Computed values

| compound | space group | method | result |
|---|---|---|---|
| triclinic Na₂S₂O₇ | P1̄ | DFT-r2SCAN | root-mean-square displacement of Na along one axis at 0 K 0.072 angstrom; root-mean-square displacement of S along one axis at 0 K 0.047 angstrom; root-mean-square displacement of O along one axis at 0 K 0.067 angstrom |
| trigonal Rb₂HfF₆ (rubidium hafnium fluoride) | P3̄m1 | DFT-r2SCAN | root-mean-square displacement of Rb along one axis at 0 K 0.053 angstrom; root-mean-square displacement of Hf along one axis at 0 K 0.036 angstrom; root-mean-square displacement of F along one axis at 0 K 0.076 angstrom |